1. WC-type RuB, -1% biaxial strain in the (10-10) plane: r²SCAN wavenumber of the lowest-lying optical phonon at the Brillouin zone centre (negative if imaginary) 554.0 cm⁻¹
2. trigonal Zr<sub>3</sub>SSe<sub>5</sub> in P3m1, No. 156: PET-OMat-S+D3(BJ) (machine-learned potential) wavenumber of the lowest-lying optical phonon at the Brillouin zone centre (negative if imaginary) 27.36 cm⁻¹
3. tetragonal K<sub>2</sub>CdSnS<sub>4</sub> in I-42m, No. 121, +1.5% biaxial strain in the (110) plane, other dimensions held: GGA-PBEsol wavenumber of the lowest-lying optical phonon at the Brillouin zone centre (negative if imaginary) 63.69 cm⁻¹, mean clamped-ion dielectric constant 5.028, long-wavelength index of refraction (isotropic average) 2.242
4. tetragonal Hf<sub>3</sub>SnO<sub>8</sub> in I-42m, No. 121: GGA-PBEsol wavenumber of the lowest-lying optical phonon at the Brillouin zone centre (negative if imaginary) 54.26 cm⁻¹
5. Mg3Hg2Se3Te2 in Cm: GGA-PBEsol wavenumber of the lowest-lying optical phonon at the Brillouin zone centre (negative if imaginary) 20.83 cm⁻¹
6. FeSi-type RuSi: r²SCAN wavenumber of the lowest-lying optical phonon at the Brillouin zone centre (negative if imaginary) 165.4 cm⁻¹
7. orthorhombic PbSi<sub>5</sub>C<sub>6</sub> in Pmm2, No. 25: LDA wavenumber of the lowest-lying optical phonon at the Brillouin zone centre (negative if imaginary) 110.8 cm⁻¹
8. GaAlB2P4 in Cm: PET-MAD-S 1.6 (machine-learned potential) wavenumber of the lowest-lying optical phonon at the Brillouin zone centre (negative if imaginary) 115.2 cm⁻¹
9. tetragonal B<sub>3</sub>As<sub>2</sub>Sb in P-4m2, No. 115, on the lattice of B3P2Sb: HSE wavenumber of the lowest-lying optical phonon at the Brillouin zone centre (negative if imaginary) 99.72 cm⁻¹
10. cubic Al<sub>3</sub>Y in Pm-3m, No. 221, on the lattice of Mg3Y: HSE wavenumber of the lowest-lying optical phonon at the Brillouin zone centre (negative if imaginary) 55.06 cm⁻¹
11. LaZnPN in R3m: HSE wavenumber of the lowest-lying optical phonon at the Brillouin zone centre (negative if imaginary) 83.36 cm⁻¹
12. hexagonal ZrO, +1.6% uniaxial strain along [1-100], other dimensions held: HSE wavenumber of the lowest-lying optical phonon at the Brillouin zone centre (negative if imaginary) 192.8 cm⁻¹
13. monoclinic Y<sub>2</sub>Br<sub>4</sub>ICl in Cm, No. 8: rVV10 wavenumber of the lowest-lying optical phonon at the Brillouin zone centre (negative if imaginary) 40.40 cm⁻¹
14. trigonal SrInAlGe<sub>2</sub> in P3m1, No. 156: GGA-PBEsol wavenumber of the lowest-lying optical phonon at the Brillouin zone centre (negative if imaginary) 61.95 cm⁻¹
15. tetragonal Fr<sub>2</sub>KInH<sub>2</sub>F<sub>4</sub> in I4/mmm, No. 139, on the lattice of Fr2KBiH2F4: r²SCAN wavenumber of the lowest-lying optical phonon at the Brillouin zone centre (negative if imaginary) 22.63 cm⁻¹, mean clamped-ion dielectric constant 2.391, long-wavelength index of refraction (isotropic average) 1.546, birefringence (n<sub>e</sub> − n<sub>o</sub>) 0.025
16. monoclinic ordered Hf<sub>0.5</sub>Ti<sub>0.5</sub>Te<sub>2</sub> in P2/m, No. 10, at 6 GPa: optB88-vdW wavenumber of the lowest-lying optical phonon at the Brillouin zone centre (negative if imaginary) 85.80 cm⁻¹
17. orthorhombic SrInAgSe<sub>3</sub> in Cmcm, No. 63, on the lattice of SrYAgSe3: r²SCAN wavenumber of the lowest-lying optical phonon at the Brillouin zone centre (negative if imaginary) -30.67 cm⁻¹
18. ZnP2Te in R3m: rev-vdW-DF2 wavenumber of the lowest-lying optical phonon at the Brillouin zone centre (negative if imaginary) 86.75 cm⁻¹
19. hexagonal LaPtSn in P-6m2, No. 187, -3.6% biaxial strain in the (11-20) plane: PET-MAD-S 1.6 (machine-learned potential) wavenumber of the lowest-lying optical phonon at the Brillouin zone centre (negative if imaginary) 64.44 cm⁻¹
20. thortveitite-type Co<sub>2</sub>As<sub>2</sub>O<sub>7</sub>: GGA-PBEsol (remark: doubtful: it relaxed to a cell whose proportions differ from the given one's by over 8%) wavenumber of the lowest-lying optical phonon at the Brillouin zone centre (negative if imaginary) -78.71 cm⁻¹
21. orthorhombic Ba<sub>4</sub>BiAsO<sub>8</sub> in Cmmm, No. 65: r²SCAN wavenumber of the lowest-lying optical phonon at the Brillouin zone centre (negative if imaginary) 15.28 cm⁻¹, mean clamped-ion dielectric constant 4.617, long-wavelength index of refraction (isotropic average) 2.149
22. trigonal KMgAsCl<sub>6</sub> in P312, No. 149, on the lattice of KMgSbCl6: r²SCAN wavenumber of the lowest-lying optical phonon at the Brillouin zone centre (negative if imaginary) 51.95 cm⁻¹, mean clamped-ion dielectric constant 2.967, long-wavelength index of refraction (isotropic average) 1.722, birefringence (n<sub>e</sub> − n<sub>o</sub>) -0.157
23. trigonal Nb<sub>4</sub>Ta<sub>3</sub>Mo<sub>2</sub> in P-3m1, No. 164: PET-OMAD-S (machine-learned potential) wavenumber of the lowest-lying optical phonon at the Brillouin zone centre (negative if imaginary) 69.72 cm⁻¹
24. CdMgS2 in P4/mmm: GGA-PBEsol wavenumber of the lowest-lying optical phonon at the Brillouin zone centre (negative if imaginary) 75.62 cm⁻¹